Calculated properties

Within r2SCAN on PBEsol geometries, aluminum atoms randomly occupying palladium lattice sites in Al3Pd2 (P-3m1, trigonal) (6.0 per 100 lattice sites, or 15% of the Pd sites) is found to have an approximate Al share of the projected DOS at the Fermi level of 29 % and an approximate Pd share of the projected DOS at the Fermi level of 71 %.
Within r2SCAN+rVV10, the band of the antisymmetric Hf-Cl stretch of Cl bonded to Hf (one mode per cell) at the reacting site before the step O-H* + O-HfCl3* → (O)2HfCl2* + HCl (earlier: HfCl4 binds at O-H and loses Cl as HCl) on amorphous SiO2 slab bearing 4.1 OH per square nanometer of surface (1.5 nm² cell) (remark: such values missed their lab check in r2SCAN+rVV10; one small patch, and a learned potential made the glass; less sure, as it couples to atoms that were held) is found to have a band position (harmonic approximation) of 328 cm⁻¹ and a harmonic vibrational frequency upon H-to-D isotopic substitution of 323 cm⁻¹.
The reaction Si-CH3 + H2 → Si-H + CH4 of one molecule with one Si-CH3 bond in carbon-doped oxide (SiCOH) with one CH3 for every three Si (amorphous Si30C10O55H30 model) (at one 1.83 Å bond picked as typical, with the attacked Si bonded to 3 O and 1 C, and the leaving C to 3 H and 1 Si at angles of 110°, 111° and 112° to the bond) was studied in r2SCAN+rVV10 (remark: the glass is a bond-switching model), where its zero-point correction ΔE_ZPE for the intact molecule adjacent to the bond before reaction (vs. isolated molecule and pristine glass) equals 0.06 eV and its zero-point energy correction to the energy of reaction (from the gas-phase molecule and the empty glass, with the by-product released as free gas) equals 0.19 eV.
MoO2Cl2 adsorbed on a full inhibitor layer of aniline (bound by aniline → aniline*; 1.8 per nm²), less one molecule per cell, on clean (111) facet of Pt (1.67 nm² cell, gas at 10 Pa) was studied in transition-state theory on rev-vdW-DF2//r2SCAN+rVV10 (remark: not checked against measurements; with estimated vibrations), where its log₁₀ of the equilibrium fractional surface coverage of the undissociated molecule at 400 °C, reactions excluded equals -1.6.